r²SCAN run on InGaZnO4 (amorphous), O atom (bonded to 3 In and 1 Zn; 3.39 Å from the defect) at interstitial H (charge -1; as H on metal; nearest metals Zn at 1.7 Å, In at 1.8 Å, Ga at 2.9 Å, Zn at 3.0 Å and In at 3.2 Å) (remark: not checked against measurements; a learned potential made the glass; usually not the lowest form at this charge; includes a lasting rearrangement of the glass; without the cell's charged background, about 0.2 eV higher per unit of positive charge; with the core hole its sign may differ) finished: O 1s XPS binding energy shift (initial-state approximation) referenced to the mean of all O sites in the defect-free film = 0.08 eV, defect-induced initial-state shift in the O 1s binding energy of the same atom = 0.11 eV